Simulation summary

PBEsol on HSE06 geometries predicts that tantalum in an interstitial position in Si (charge +2, spin 3/2, about Td symmetry, nucleus: Si with 4 Si at 2.35 to 2.36 Å, 5.96 Å from the atom with the most spin, mean of 12 alike) (remark: sensitive to the k-mesh) has a N↑ − N↓ in the atom's Voronoi cell of 0.014 electrons. r²SCAN on HSE06 geometries gives a complex of substitutional magnesium on the silicon site and substitutional boron on the silicon site in quartz (SiO₂) [P3₂21, no. 154] (charge 0, spin 1/2, about C1 symmetry, nucleus: Si with 4 O at 1.57 to 1.66 Å, 4.27 Å from the atom with the most spin) a N↑ − N↓ in the atom's Voronoi cell of 0.000 electrons. DD-PBE0 on HSE06 geometries predicts that Co on Si's site in 4H-SiC [P63mc] (4H polytype, charge 0, spin 1/2, on the hexagonal site of Si, about Cs symmetry, nucleus: Co with 4 C at 1.92 to 1.96 Å, part of the defect and with the most spin) (remark: may be spin-contaminated) has a N↑ − N↓ in the atom's Voronoi cell of 1.012 electrons. HSE gives a complex of hydrogen in an interstitial position and substitutional nitrogen on the oxygen site in monoclinic HfO₂ [P2₁/c, no. 14] (charge -1, spin 1/2, on the O site with 3 Hf at a mean 2.08 Å, about C1 symmetry, nucleus: Hf with 6 O at 2.11 to 2.25 Å, 1 N at 2.15 Å and 1 H at 2.39 Å, with the most spin) (remark: this charge is never the stable one) a N↑ − N↓ in the atom's Voronoi cell of 0.256 electrons, an integrated s spin density inside the atomic PAW sphere of 0.001 electrons, a PAW-sphere p spin population of the atom of 0.003 electrons and a d-projected spin magnetization within the atom's PAW sphere of 0.228 electrons.